Computed values

Crystal  Space group  System  Functional  Remark  Result
Sr₂NiF₆  P2₁/c  -  r2SCAN+U+rVV10  -  calculated band gap 5.37 eV
La(SH)₂Cl  P2₁/m  -  r2SCAN+rVV10  -  density 3.46 g/cm³; energy above competing phases -8 meV/atom; cohesive energy 4.17 eV/atom
Sr₃ScAlN₄  Pnna  (001) surface plane  r2SCAN+rVV10  -  surface energy 0.99 J/m²
In₁₃Ga₁₄Sn₂P₂₇  R3  -  r2SCANh  -  formation energy -0.40 eV per atom
MgSb2S4  Pnma  -  HSE06  -  formation energy -0.63 eV per atom
GdY₂Sc₂ZrO₈(O₂)₂  Cm  -  r2SCAN  the magnetic order is undecided  largest atomic moment 6.84 μB; magnetisation 0.43 T; lead of parallel spins over the best other order -4 meV per magnetic atom
CoSiTe  P21/c  -  r2SCAN+rVV10  -  volume 16.9 Å³ per atom
ThNi₅  P6/mmm  (112̄0) surface plane  r2SCAN  -  surface energy 2.17 J/m²